Calculated properties

Within HSE06 on r²SCAN geometries, rutile-phase GeO2 (space group P42/mnm) with 6.25% of the Ge atoms replaced by W (2.2×10²¹ cm⁻³) (neutral dopant superlattice, lattice fixed at the undoped r2SCAN value, D_2h site, without SOC) (remark: not checked against measurements; another form is close in energy, and other methods may prefer it) is found to have a calculated centroid of the second-lowest majority-spin impurity band in the band gap, measured from the valence band maximum of 3.05 eV, a calculated E_min − E_VBM of the second-lowest majority-spin impurity band in the gap of 3.02 eV, a calculated upper edge of the second-lowest majority-spin in-gap impurity band relative to the VBM of 3.12 eV, a filled fraction of the second-lowest in-gap impurity band (majority spin) of 100 %, a W projection of the second majority-spin impurity band up from the bottom of the gap of 70 % and a projected weight on the tungsten dopant's neighbours of the second-lowest majority-spin impurity band in the band gap of 20 %.